We ran DFT-PBEsol on a (11-20)-oriented surface of Co<sub>2</sub>Mn<sub>2</sub>SiGe (No. 187) (film thickness 4.0 Å) and found that its density of states within about 0.2 eV of the Fermi level is 0.969 states/eV per atom, its spin polarisation near the Fermi level is 0.04 % and its largest spin moment on one atom is 2.596 μB. We ran DFT-PBEsol on a (0 1 0)-oriented surface of Al<sub>4</sub>GaIr (No. 141) (film thickness 10.5 Å) and found that its density of states within about 0.2 eV of the Fermi level is 0.391 states/eV per atom. When Ni<sub>2</sub>PtCo<sub>3</sub> (No. 156) is calculated with WC, the density of states within about 0.2 eV of the Fermi level is 1.100 states/eV per atom, the spin polarisation near the Fermi level is -69.83 % and the largest spin moment on one atom is 1.818 μB. We ran DFT-HSE06 on a (1 0 0)-oriented surface of Ir<sub>2</sub>SrAs<sub>2</sub> (No. 139) (film thickness 6.1 Å) and found that its density of states within about 0.2 eV of the Fermi level is 0.329 states/eV per atom. We ran optPBE-vdW on a (1 1 0)-oriented surface of SnPtSc<sub>2</sub> (No. 123) (film thickness 6.9 Å) and found that its density of states within about 0.2 eV of the Fermi level is 0.587 states/eV per atom. When a (1 0 1)-oriented surface of AlPd<sub>2</sub>Pt (No. 140) (film thickness 4.4 Å) is calculated with DFT-HSE06, the density of states within about 0.2 eV of the Fermi level is 0.344 states/eV per atom. When Ti4W (P21/m) is calculated with HSE12s, the density of states within about 0.2 eV of the Fermi level is 0.704 states/eV per atom. We ran DFT-r2SCAN on the (10-10) surface of TiCu2 (P6/mmm) (14.5 Å film) and found that its density of states within about 0.2 eV of the Fermi level is 0.752 states/eV per atom.